First-principles data

| Crystal | Space group | System | Functional | Density of states within about 0.4 eV of the Fermi level [states/eV per atom] |
|---|---|---|---|---|
| As1 Pt1 Sr1 (11-20) surface | P6_3/mmc | d_slab = 10.7 Å | DFT (LDA) | 0.610 |
| Al1 N1 Zr2 | P6_3/mmc | Ge replacing Al, Ge doping level: 25% | AM05 | 0.390 |